Simulation summary

| Formula | Space group | Case | Theory | Result |
|---|---|---|---|---|
| Bi4Si3O12 | I-43d | neutral O vacancy | r²SCAN | change in total cell magnetization due to one vacancy 0.00 Bohr magnetons |
| L12 Rh3Ti | - | - | r2SCAN, from the Fermi surface | mean plasma energy ħω_p 6.09 eV |
| GaFe4Mn | P3m1, No. 156 | - | r²SCAN | D_calc 7.92 g/cm³; cohesive energy per atom 4.17 eV atom⁻¹; electronic DOS g(EF) 0.644 per eV per atom |
| AgCdInPo3 | Cm | - | r2SCAN+rVV10 | shear elastic modulus 10 GPa; Young's modulus 27 GPa |
| Nb4AlC3 | P63/mmc | - | r²SCAN | E_surf for the lowest-energy termination of the most easily formed face in the C-rich limit 2.11 J/m^2; WF of the most easily formed facet in its most stable termination at the carbon-rich chemical potential limit 3.88 eV |
| RuNb | P4/mmm, No. 123 | (112) slab | r²SCAN | workfunction 3.9 eV |
| Sn2CuZr | P4/nmm, No. 129 | - | r²SCAN | lowest antisite pair formation energy 1.27 eV |
| CdZnS2 | I-42d | - | r²SCAN | average volume per atom 22 A^3/atom |
| ZrCu4Ag | F-43m | (111) surface, slab: large | r²SCAN | Cl adsorption energy (r2SCAN) -1.95 eV; r²SCAN adsorption energy of OH -1.31 eV; atomic chlorine adsorption energy minus OH adsorption energy from the r²SCAN meta-GGA -0.632 eV |
| AgScSe2 | R3m | - | HSE | calculated band gap Eg 1.7 eV |
| SmBr3 (samarium tribromide) | Cmcm, No. 63 | (011) slab | r2SCAN+rVV10 | γ_surf 0.2 J/m^2 |
| Sc4BSe3 | Cmmm | - | r2SCAN+rVV10 | bulk modulus K 94 GPa |